Relaxed structures from a DFT study of Sn on As's site in GaAs (F-43m)

They can include metastable forms and reference structures, such as a clean host or a free molecule. Learned potentials proposed many of the starting structures, and made any amorphous part.

A periodic cell (As107Ga108Sn, charge -1), relaxed in HSE06:
216
Lattice="0 0 -17.0037 17.0042 0 0 0 -17.0043 0" pbc="T T T"
Ga 16.958 -16.958 -16.953
Ga 8.504 -14.17 -17.001
Ga 5.669 -11.335 -17.002
Ga 14.17 -8.504 -17.001
Ga 11.335 -5.669 -17.002
Ga 2.88 -2.88 -16.958
As 1.403 -15.555 -15.555
As 7.085 -15.588 -15.588
As 12.751 -15.584 -15.583
As 4.25 -12.753 -15.588
As 9.919 -12.751 -15.584
As 15.584 -12.752 -15.583
As 1.417 -9.919 -15.587
As 7.086 -9.919 -15.584
As 12.751 -9.919 -15.584
As 4.254 -7.086 -15.584
As 9.918 -7.086 -15.584
As 15.588 -7.085 -15.588
As 1.429 -4.28 -15.557
As 7.086 -4.254 -15.584
As 12.753 -4.25 -15.588
As 4.28 -1.43 -15.557
As 9.919 -1.417 -15.587
As 15.555 -1.403 -15.555
Ga 8.503 -17.002 -14.169
Ga 5.667 -14.171 -14.171
Ga 11.336 -14.17 -14.169
Ga 2.836 -11.335 -14.169
Ga 8.501 -11.337 -14.169
Ga 14.17 -11.336 -14.169
Ga 5.668 -8.502 -14.17
Ga 11.337 -8.502 -14.169
Ga 17.002 -8.503 -14.169
Ga 8.502 -5.668 -14.17
Ga 14.171 -5.667 -14.171
Ga 0 -2.833 -14.181
Ga 11.335 -2.836 -14.169
Ga 2.833 0 -14.181
Ga 0.007 -14.148 -14.147
Ga 2.827 -5.689 -14.149
Ga 5.689 -2.827 -14.149
Ga 14.148 -0.007 -14.147
As 4.25 -15.588 -12.753
As 9.919 -15.585 -12.751
As 15.584 -15.584 -12.751
As 7.085 -12.753 -12.753
As 12.753 -12.753 -12.752
As 4.253 -9.919 -12.751
As 9.919 -9.919 -12.752
As 15.584 -9.919 -12.751
As 7.085 -7.085 -12.753
As 12.753 -7.085 -12.753
As 4.254 -4.254 -12.752
As 9.918 -4.253 -12.751
As 15.588 -4.25 -12.753
As 1.416 -1.416 -12.756
As 1.42 -12.735 -12.735
As 1.414 -7.102 -12.736
As 7.102 -1.414 -12.736
As 12.735 -1.42 -12.735
Ga 5.669 -17.002 -11.334
Ga 11.329 -17.002 -11.328
Ga 2.836 -14.17 -11.334
Ga 8.502 -14.169 -11.336
Ga 14.17 -14.17 -11.335
Ga 5.669 -11.337 -11.336
Ga 11.337 -11.337 -11.336
Ga 17.002 -11.329 -11.328
Ga 2.835 -8.509 -11.329
Ga 8.502 -8.502 -11.336
Ga 14.169 -8.502 -11.336
Ga 5.668 -5.668 -11.336
Ga 11.337 -5.669 -11.336
Ga 17.002 -5.669 -11.334
Ga 2.834 -2.834 -11.34
Ga 8.509 -2.835 -11.329
Ga 14.17 -2.836 -11.334
Ga 0 0 -11.339
As 1.417 -15.587 -9.919
As 7.087 -15.585 -9.919
As 12.752 -15.585 -9.918
As 4.254 -12.751 -9.919
As 9.919 -12.753 -9.919
As 15.585 -12.752 -9.918
As 1.417 -9.919 -9.919
As 7.086 -9.919 -9.919
As 12.753 -9.919 -9.919
As 4.253 -7.086 -9.92
As 9.919 -7.086 -9.919
As 15.584 -7.087 -9.919
As 1.417 -4.251 -9.919
As 7.086 -4.253 -9.919
As 12.751 -4.254 -9.919
As 4.251 -1.417 -9.919
As 9.919 -1.417 -9.919
As 15.587 -1.417 -9.919
Ga 8.51 -17.002 -8.509
Ga -0.001 -14.171 -8.502
Ga 5.669 -14.17 -8.502
Ga 11.338 -14.17 -8.5
Ga 2.836 -11.33 -8.509
Ga 8.502 -11.337 -8.501
Ga 14.17 -11.338 -8.5
Ga 5.669 -8.502 -8.501
Ga 11.337 -8.502 -8.501
Ga 17.002 -8.51 -8.509
Ga 2.836 -5.669 -8.503
Ga 8.501 -5.669 -8.501
Ga 14.17 -5.669 -8.502
Ga 0 -2.835 -8.498
Ga 5.669 -2.836 -8.503
Ga 11.329 -2.836 -8.509
Ga 2.835 0 -8.498
Ga 14.171 0.001 -8.502
As 4.255 -15.584 -7.087
As 9.92 -15.585 -7.086
As 15.589 -15.589 -7.083
As 7.086 -12.753 -7.085
As 12.754 -12.754 -7.084
As 1.415 -12.736 -7.102
As 4.254 -9.919 -7.087
As 9.919 -9.919 -7.085
As 15.585 -9.92 -7.086
As 1.42 -7.103 -7.103
As 7.085 -7.085 -7.085
As 12.753 -7.086 -7.085
As 9.919 -4.254 -7.087
As 15.584 -4.255 -7.087
As 4.25 -4.25 -7.085
As 1.417 -1.417 -7.082
As 7.103 -1.42 -7.103
As 12.736 -1.415 -7.102
Ga 8.503 -14.17 -5.668
Ga 14.173 -14.173 -5.665
Ga 2.827 -14.149 -5.689
Ga -0.001 -11.336 -5.668
Ga 5.669 -11.336 -5.668
Ga 11.338 -11.338 -5.669
Ga 2.836 -8.504 -5.668
Ga 8.502 -8.502 -5.669
Ga 14.17 -8.503 -5.668
Ga 0.007 -5.691 -5.69
Ga 5.667 -5.667 -5.667
Ga 11.336 -5.669 -5.668
Ga 2.833 -2.834 -5.657
Ga 8.504 -2.836 -5.668
Ga 14.149 -2.827 -5.689
Ga 0.002 -0.002 -5.655
Ga 5.691 -0.007 -5.69
Ga 11.336 0.001 -5.668
As 1.432 -15.558 -4.28
As 7.087 -15.584 -4.255
As 4.255 -12.752 -4.255
As 9.92 -12.752 -4.253
As 1.417 -9.919 -4.251
As 7.087 -9.919 -4.254
As 12.752 -9.92 -4.253
As 4.25 -7.085 -4.25
As 9.919 -7.087 -4.254
As 15.584 -7.087 -4.255
As 1.403 -4.283 -4.283
As 12.751 -4.255 -4.255
As 7.085 -4.25 -4.25
As 4.283 -1.403 -4.284
As 9.919 -1.417 -4.251
As 15.558 -1.432 -4.28
As 12.755 -15.589 -4.249
As 15.589 -12.755 -4.249
Ga 2.884 -16.958 -2.88
Ga 16.958 -2.884 -2.88
Ga 0.002 -14.183 -2.832
Ga 11.336 -14.171 -2.835
Ga 5.691 -14.148 -2.827
Ga 2.835 -11.34 -2.834
Ga 8.51 -11.329 -2.836
Ga 14.171 -11.336 -2.835
Ga 0 -8.499 -2.834
Ga 5.669 -8.503 -2.836
Ga 11.329 -8.51 -2.836
Ga 2.833 -5.657 -2.834
Ga 8.503 -5.669 -2.836
Ga 14.148 -5.691 -2.827
Ga 5.657 -2.833 -2.834
Ga 11.34 -2.835 -2.834
Ga 8.499 0 -2.834
Ga 14.183 -0.002 -2.832
As 4.283 -15.555 -1.431
As 9.919 -15.587 -1.417
As 15.558 -15.558 -1.402
As 1.417 -12.756 -1.417
As 7.103 -12.735 -1.414
As 12.736 -12.736 -1.419
As 4.251 -9.919 -1.417
As 9.919 -9.919 -1.417
As 15.587 -9.919 -1.417
As 1.416 -7.082 -1.418
As 7.102 -7.102 -1.42
As 12.735 -7.103 -1.414
As 4.28 -4.28 -1.404
As 9.919 -4.251 -1.417
As 15.555 -4.283 -1.431
Sn 1.415 -1.415 -1.419
As 7.081 -1.416 -1.418
As 12.756 -1.417 -1.417
Ga 2.834 -14.181 -0.001
Ga 14.149 -14.149 -0.007
Ga 0 -11.34 0.001
Ga 11.329 -11.33 0.002
Ga 2.834 -8.498 0
Ga 8.509 -8.509 0.001
Ga 0 -5.657 -0.001
Ga 5.689 -5.689 -0.007
Ga 8.498 -2.834 0
Ga 14.181 -2.834 0
Ga 5.657 0 -0.001
Ga 11.34 0 0.001

A periodic cell (As107Ga108Sn, net moment 1 μB), relaxed in HSE06:
216
Lattice="0 0 -17.0037 17.0042 0 0 0 -17.0043 0" pbc="T T T"
Ga 11.332 -17 -16.999
Ga 16.887 -16.972 -16.957
Ga 11.327 -11.329 -17.002
Ga 2.839 -8.504 -16.999
Ga 8.507 -8.513 -17.002
Ga 14.172 -8.505 -17
Ga 0.016 -5.67 -16.99
Ga 5.699 -5.697 -17.002
Ga 11.33 -5.67 -17
Ga 8.5 -2.836 -17.001
Ga 14.158 -2.824 -16.99
Ga 2.89 -2.916 -16.948
As 1.399 -15.583 -15.579
As 7.08 -15.591 -15.592
As 12.746 -15.582 -15.582
As 4.244 -12.764 -15.594
As 9.915 -12.752 -15.586
As 15.582 -12.751 -15.585
As 1.416 -9.921 -15.587
As 7.083 -9.925 -15.587
As 12.751 -9.919 -15.585
As 4.256 -7.09 -15.581
As 9.918 -7.091 -15.584
As 15.587 -7.086 -15.585
As 7.091 -4.257 -15.581
As 12.746 -4.255 -15.582
As 4.278 -1.434 -15.56
As 9.917 -1.417 -15.586
As 1.432 -4.288 -15.543
As 15.536 -1.412 -15.534
Ga 5.664 -14.175 -14.174
Ga 11.33 -14.168 -14.168
Ga 17 -14.163 -14.159
Ga 2.834 -11.341 -14.174
Ga 8.499 -11.338 -14.169
Ga 14.168 -11.335 -14.168
Ga 0.001 -8.505 -14.168
Ga 5.669 -8.508 -14.169
Ga 11.337 -8.503 -14.167
Ga 8.504 -5.672 -14.166
Ga 14.171 -5.668 -14.168
Ga 0.002 -2.837 -14.17
Ga 11.33 -2.836 -14.165
Ga 2.829 -0.009 -14.181
Ga 8.5 0 -14.17
Ga 14.133 -17.002 -14.134
Ga 2.836 -5.697 -14.139
Ga 5.69 -2.836 -14.148
As 4.246 -15.591 -12.759
As 9.915 -15.585 -12.753
As 7.082 -12.755 -12.756
As 12.75 -12.751 -12.753
As 4.251 -9.925 -12.755
As 9.918 -9.92 -12.753
As 15.585 -9.918 -12.752
As 7.085 -7.089 -12.753
As 12.753 -7.086 -12.751
As 15.586 -4.252 -12.75
As 1.416 -1.418 -12.752
As 15.581 -15.584 -12.748
As 1.417 -12.746 -12.746
As 1.415 -7.105 -12.734
As 4.257 -4.257 -12.747
As 9.919 -4.255 -12.749
As 7.099 -1.416 -12.739
As 12.73 -1.421 -12.731
Ga 11.325 -17.001 -11.328
Ga 2.834 -14.172 -11.338
Ga 8.5 -14.169 -11.338
Ga 14.167 -14.165 -11.334
Ga 5.669 -11.338 -11.339
Ga 11.335 -11.335 -11.336
Ga 17 -11.332 -11.333
Ga 2.836 -8.513 -11.33
Ga 8.502 -8.503 -11.336
Ga 14.169 -8.501 -11.335
Ga -0.001 -5.67 -11.334
Ga 5.672 -5.672 -11.334
Ga 11.338 -5.67 -11.334
Ga 2.837 -2.836 -11.338
Ga 8.509 -2.837 -11.329
Ga 14.169 -2.836 -11.334
Ga -0.001 0.001 -11.338
Ga 5.668 0 -11.339
As 1.416 -15.586 -9.921
As 7.085 -15.585 -9.923
As 12.749 -15.582 -9.92
As 4.252 -12.752 -9.923
As 9.918 -12.752 -9.92
As 15.584 -12.748 -9.919
As 1.416 -9.918 -9.918
As 7.085 -9.92 -9.92
As 12.753 -9.918 -9.918
As 4.254 -7.091 -9.92
As 9.92 -7.086 -9.918
As 15.586 -7.085 -9.916
As 1.418 -4.252 -9.921
As 7.089 -4.255 -9.919
As 12.753 -4.252 -9.916
As 4.252 -1.417 -9.921
As 9.92 -1.418 -9.918
As 15.586 -1.416 -9.92
Ga 2.839 -17 -8.506
Ga 8.51 -17 -8.514
Ga 14.168 -17 -8.508
Ga -0.001 -14.166 -8.507
Ga 5.67 -14.168 -8.508
Ga 11.336 -14.166 -8.502
Ga 2.836 -11.329 -8.511
Ga 8.502 -11.335 -8.503
Ga 14.169 -11.333 -8.5
Ga 5.671 -8.503 -8.501
Ga 11.336 -8.501 -8.502
Ga 17.001 -8.504 -8.503
Ga 2.838 -5.67 -8.508
Ga 8.504 -5.67 -8.501
Ga 14.17 -5.669 -8.502
Ga 0.002 -2.832 -8.506
Ga 5.673 -2.835 -8.508
Ga 11.331 -2.836 -8.507
As 4.256 -15.582 -7.092
As 9.918 -15.582 -7.089
As 15.583 -15.582 -7.092
As 7.085 -12.751 -7.088
As 1.413 -12.733 -7.105
As 12.753 -12.75 -7.085
As 4.253 -9.919 -7.087
As 9.92 -9.918 -7.086
As 15.587 -9.915 -7.082
As 1.425 -7.091 -7.092
As 7.086 -7.086 -7.085
As 12.755 -7.083 -7.083
As 4.255 -4.255 -7.092
As 9.922 -4.252 -7.085
As 15.589 -4.247 -7.085
As 1.419 -1.414 -7.091
As 7.107 -1.421 -7.108
As 12.739 -1.409 -7.099
Ga 0.008 -16.991 -5.681
Ga 5.704 -17.002 -5.705
Ga 11.33 -17 -5.67
Ga 8.504 -14.165 -5.671
Ga 14.17 -14.167 -5.668
Ga 2.835 -14.141 -5.7
Ga -0.001 -11.335 -5.668
Ga 5.67 -11.335 -5.67
Ga 11.338 -11.333 -5.669
Ga 2.838 -8.505 -5.666
Ga 8.504 -8.501 -5.669
Ga 14.171 -8.499 -5.667
Ga 0 -5.678 -5.682
Ga 5.67 -5.668 -5.667
Ga 11.337 -5.669 -5.669
Ga 2.848 -2.824 -5.68
Ga 8.504 -2.836 -5.67
Ga 14.145 -2.832 -5.693
As 7.091 -15.584 -4.258
As 12.746 -15.582 -4.255
As 1.424 -15.546 -4.295
As 4.253 -12.751 -4.256
As 15.587 -12.753 -4.251
As 9.919 -12.748 -4.255
As 1.418 -9.919 -4.251
As 7.086 -9.918 -4.254
As 12.756 -9.916 -4.251
As 4.253 -7.086 -4.251
As 9.922 -7.085 -4.252
As 1.436 -4.261 -4.264
As 7.088 -4.252 -4.252
As 4.304 -1.412 -4.302
As 9.918 -1.416 -4.253
As 15.555 -1.395 -4.283
As 15.592 -7.081 -4.246
As 12.753 -4.247 -4.249
Ga 2.881 -16.972 -2.95
Ga 16.899 -2.907 -2.939
Ga 14.157 -16.991 -2.826
Ga 0.001 -14.175 -2.834
Ga 5.679 -14.162 -2.838
Ga 11.331 -14.166 -2.835
Ga 2.835 -11.339 -2.835
Ga 8.505 -11.332 -2.838
Ga 14.171 -11.335 -2.835
Ga 0.004 -8.504 -2.83
Ga 5.67 -8.505 -2.833
Ga 11.335 -8.504 -2.837
Ga 2.847 -5.67 -2.818
Ga 8.504 -5.67 -2.835
Ga 14.156 -5.679 -2.834
Ga 5.668 -2.836 -2.833
Ga 11.332 -2.832 -2.832
Ga 8.5 0.001 -2.835
As 4.259 -15.583 -1.435
As 9.917 -15.586 -1.418
As 15.544 -15.546 -1.41
As 1.415 -12.754 -1.419
As 7.092 -12.746 -1.417
As 12.733 -12.734 -1.421
As 4.251 -9.921 -1.418
As 9.92 -9.918 -1.418
As 15.587 -9.919 -1.417
As 1.421 -7.087 -1.414
As 7.104 -7.104 -1.419
As 12.746 -7.091 -1.409
As 4.295 -4.288 -1.403
As 9.918 -4.252 -1.416
As 15.574 -4.261 -1.398
Sn 1.444 -1.397 -1.39
As 7.086 -1.418 -1.418
As 12.748 -1.414 -1.415
Ga 2.823 -14.188 -0.011
Ga 8.5 -14.172 0
Ga 14.138 -14.141 0
Ga -0.001 -11.339 0.001
Ga 5.664 -11.341 -0.001
Ga 5.657 -0.009 -0.005

A periodic cell (As107Ga108Sn, charge -1), relaxed in HSE06:
216
Lattice="0 0 -17.0037 17.0042 0 0 0 -17.0043 0" pbc="T T T"
Ga 16.958 -16.958 -16.954
Ga 2.88 -2.88 -16.958
As 1.402 -15.555 -15.556
As 7.084 -15.588 -15.589
As 12.751 -15.584 -15.584
As 4.249 -12.753 -15.589
As 9.919 -12.751 -15.585
As 15.583 -12.751 -15.584
As 1.416 -9.919 -15.588
As 7.086 -9.918 -15.585
As 12.751 -9.919 -15.585
As 4.253 -7.086 -15.585
As 9.918 -7.086 -15.585
As 15.587 -7.085 -15.589
As 1.429 -4.28 -15.558
As 7.085 -4.254 -15.585
As 12.752 -4.25 -15.589
As 4.28 -1.429 -15.558
As 9.918 -1.417 -15.588
As 15.554 -1.403 -15.556
Ga 8.503 -17.002 -14.17
Ga 5.666 -14.171 -14.171
Ga 11.335 -14.17 -14.17
Ga 2.836 -11.335 -14.17
Ga 8.501 -11.337 -14.169
Ga 14.17 -11.336 -14.17
Ga 5.667 -8.502 -14.171
Ga 11.336 -8.501 -14.169
Ga 17.002 -8.503 -14.17
Ga 8.501 -5.668 -14.171
Ga 14.171 -5.667 -14.171
Ga 0 -2.833 -14.181
Ga 11.334 -2.836 -14.17
Ga 2.833 0 -14.181
Ga 0.006 -14.148 -14.147
Ga 2.826 -5.689 -14.15
Ga 5.688 -2.827 -14.15
Ga 14.147 -0.006 -14.147
As 4.249 -15.588 -12.754
As 9.918 -15.584 -12.752
As 15.583 -15.584 -12.751
As 7.084 -12.753 -12.754
As 12.752 -12.753 -12.753
As 4.253 -9.918 -12.752
As 9.918 -9.919 -12.753
As 15.584 -9.919 -12.752
As 7.084 -7.085 -12.754
As 12.752 -7.085 -12.754
As 4.253 -4.254 -12.753
As 9.918 -4.253 -12.752
As 15.587 -4.25 -12.754
As 1.416 -1.416 -12.757
As 1.419 -12.735 -12.736
As 1.414 -7.102 -12.737
As 7.101 -1.414 -12.737
As 12.734 -1.42 -12.736
Ga 5.668 -17.002 -11.335
Ga 11.329 -17.002 -11.329
Ga 2.836 -14.17 -11.335
Ga 8.501 -14.169 -11.337
Ga 14.17 -14.17 -11.335
Ga 5.668 -11.337 -11.337
Ga 11.336 -11.337 -11.336
Ga 17.002 -11.329 -11.329
Ga 2.835 -8.509 -11.33
Ga 8.501 -8.502 -11.337
Ga 14.169 -8.502 -11.337
Ga 5.667 -5.668 -11.337
Ga 11.336 -5.669 -11.337
Ga 17.002 -5.669 -11.335
Ga 2.833 -2.834 -11.34
Ga 8.508 -2.835 -11.33
Ga 14.169 -2.836 -11.335
Ga -0.001 0 -11.339
As 1.416 -15.587 -9.919
As 7.086 -15.584 -9.92
As 12.751 -15.585 -9.919
As 4.253 -12.751 -9.919
As 9.919 -12.753 -9.919
As 15.584 -12.752 -9.919
As 1.416 -9.919 -9.92
As 7.085 -9.919 -9.92
As 12.752 -9.919 -9.919
As 4.253 -7.086 -9.92
As 9.918 -7.086 -9.92
As 15.584 -7.087 -9.919
As 1.416 -4.251 -9.92
As 7.086 -4.253 -9.92
As 12.751 -4.254 -9.919
As 4.25 -1.417 -9.92
As 9.918 -1.417 -9.92
As 15.587 -1.417 -9.919
Ga 8.509 -17.002 -8.509
Ga 5.668 -14.17 -8.503
Ga 11.337 -14.169 -8.501
Ga 17.002 -14.171 -8.503
Ga 2.835 -11.329 -8.509
Ga 8.502 -11.337 -8.502
Ga 14.169 -11.337 -8.501
Ga 5.668 -8.501 -8.502
Ga 11.336 -8.502 -8.502
Ga 17.002 -8.51 -8.509
Ga 2.836 -5.669 -8.504
Ga 8.501 -5.669 -8.502
Ga 14.17 -5.668 -8.503
Ga -0.001 -2.835 -8.499
Ga 5.668 -2.836 -8.504
Ga 11.329 -2.836 -8.509
Ga 2.834 0 -8.499
Ga 14.17 0.002 -8.503
As 4.254 -15.584 -7.087
As 9.919 -15.585 -7.087
As 15.589 -15.589 -7.084
As 7.085 -12.753 -7.086
As 12.753 -12.754 -7.085
As 1.414 -12.736 -7.103
As 4.253 -9.919 -7.087
As 9.919 -9.919 -7.086
As 15.584 -9.92 -7.087
As 1.419 -7.103 -7.104
As 7.084 -7.085 -7.086
As 12.752 -7.086 -7.086
As 9.919 -4.254 -7.087
As 15.583 -4.255 -7.087
As 4.249 -4.25 -7.086
As 1.417 -1.417 -7.083
As 7.102 -1.42 -7.104
As 12.735 -1.415 -7.103
Ga 8.503 -14.17 -5.668
Ga 14.172 -14.173 -5.666
Ga 2.827 -14.149 -5.69
Ga 5.668 -11.336 -5.669
Ga 11.337 -11.337 -5.669
Ga 17.002 -11.336 -5.668
Ga 2.836 -8.504 -5.669
Ga 8.501 -8.502 -5.67
Ga 14.17 -8.503 -5.668
Ga 0.006 -5.691 -5.691
Ga 5.667 -5.667 -5.667
Ga 11.335 -5.668 -5.669
Ga 2.833 -2.833 -5.658
Ga 8.503 -2.836 -5.669
Ga 14.149 -2.827 -5.69
Ga 0.002 -0.002 -5.656
Ga 5.691 -0.006 -5.691
Ga 11.335 0.002 -5.668
As 1.431 -15.558 -4.281
As 7.087 -15.584 -4.255
As 4.254 -12.751 -4.255
As 9.919 -12.752 -4.254
As 1.416 -9.919 -4.252
As 7.086 -9.919 -4.254
As 12.751 -9.92 -4.254
As 4.249 -7.085 -4.251
As 9.919 -7.087 -4.254
As 15.583 -7.087 -4.255
As 1.403 -4.283 -4.284
As 12.751 -4.255 -4.255
As 7.084 -4.25 -4.251
As 4.282 -1.403 -4.284
As 9.919 -1.417 -4.252
As 15.557 -1.432 -4.281
As 12.754 -15.589 -4.249
As 15.589 -12.755 -4.249
Ga 2.884 -16.958 -2.881
Ga 16.958 -2.884 -2.88
Ga 0.002 -14.183 -2.832
Ga 11.335 -14.171 -2.836
Ga 5.691 -14.148 -2.828
Ga 2.834 -11.34 -2.835
Ga 8.509 -11.329 -2.837
Ga 14.17 -11.336 -2.836
Ga -0.001 -8.499 -2.834
Ga 5.668 -8.503 -2.837
Ga 11.329 -8.51 -2.836
Ga 2.833 -5.657 -2.834
Ga 8.503 -5.669 -2.837
Ga 14.147 -5.691 -2.828
Ga 5.657 -2.833 -2.834
Ga 11.339 -2.835 -2.835
Ga 8.499 0 -2.835
Ga 14.182 -0.002 -2.832
As 4.282 -15.555 -1.432
As 9.919 -15.587 -1.418
As 15.557 -15.558 -1.403
As 1.416 -12.756 -1.417
As 7.102 -12.735 -1.415
As 12.735 -12.736 -1.42
As 4.25 -9.919 -1.418
As 9.918 -9.919 -1.418
As 15.587 -9.919 -1.418
As 1.416 -7.081 -1.418
As 7.101 -7.102 -1.42
As 12.734 -7.103 -1.415
As 4.28 -4.28 -1.405
As 9.918 -4.251 -1.418
As 15.554 -4.283 -1.431
Sn 1.414 -1.415 -1.42
As 7.081 -1.416 -1.418
As 12.755 -1.417 -1.417
Ga 2.833 -14.181 -0.001
Ga 8.503 -14.17 0.002
Ga 14.149 -14.149 -0.007
Ga -0.001 -11.34 0
Ga 5.668 -11.335 0.002
Ga 11.329 -11.329 0.001
Ga 2.833 -8.498 -0.001
Ga 8.508 -8.509 0.001
Ga 14.169 -8.504 0.002
Ga 0 -5.657 -0.001
Ga 5.688 -5.689 -0.008
Ga 11.334 -5.669 0.002
Ga 8.498 -2.834 -0.001
Ga 14.18 -2.833 -0.001
Ga 5.657 0 -0.001
Ga 11.339 0 0
